First-principles data

crystal	space group	system	theory	remark	result
o-HfO2	Pca21	Zr–Ta complex (Zr_Hf–Ta_Hf), charge -1, spin 1, about C1 symmetry, nucleus: Hf with 7 O at 2.05 to 2.23 Å, 3.42 Å from the atom with the most spin	DD-PBE0 on HSE06 geometries	the electron may be partly the host's own	∫(ρ↑ − ρ↓) dV over the atom's Voronoi cell 0.011 electrons
HfZrO4	Pc	Cr incorporated on the Hf sublattice, polar orthorhombic phase, Hf and Zr in alternate (001) planes, charge -2, spin 2, about C1 symmetry, nucleus: Zr with 7 O at 2.05 to 2.24 Å, 3.39 Å from the atom with the most spin	HSE	-	∫(ρ↑ − ρ↓) dV over the atom's Voronoi cell 0.003 electrons; local s-channel spin population (PAW-sphere projection) 0.001 electrons; d-orbital spin population in the atom's PAW sphere 0.002 electrons
monoclinic ZrO2	P21/c	Hf–Cl complex (Hf_Zr–Cl_O), charge 0, spin 1/2, on the O site with 3 Zr at a mean 2.09 Å, about C1 symmetry, nucleus: Zr with 7 O at 2.06 to 2.29 Å, 3.12 Å from the atom with the most spin	HSE	-	∫(ρ↑ − ρ↓) dV over the atom's Voronoi cell 0.173 electrons; local s-channel spin population (PAW-sphere projection) 0.011 electrons; l = 1 component of the spin population in the atom's PAW sphere 0.001 electrons; d-orbital spin population in the atom's PAW sphere 0.120 electrons; f-projected spin magnetization within the atom's PAW sphere 0.001 electrons
alpha-Al2O3	R-3c	C on Al's site next to Zn on Al's site, charge +2, spin 1, about C1 symmetry, nucleus: C with 3 O at 1.28 to 1.30 Å, part of the defect, 2.81 Å from the atom with the most spin	r2SCAN on HSE06 geometries	-	∫(ρ↑ − ρ↓) dV over the atom's Voronoi cell 0.000 electrons